Computed values

r²SCAN on HSE06 geometries gives a Bi substitutional on In in bixbyite In$_{2}$O$_{3}$ (space group #206) (charge +1, spin 1/2, on the In site with 6 O at a mean 2.19 Å, about C2 symmetry, nucleus: In with 6 O at 2.13 to 2.22 Å, 3.89 Å from the atom with the most spin, mean of 2 alike) (remark: the isotropic part lacks core polarization) an indium-115 isotropic HFC constant of 23.0 MHz and a ¹¹⁵In dipolar hyperfine coupling T (A∥ = A$_{iso}$ + 2T) of 1.15 MHz.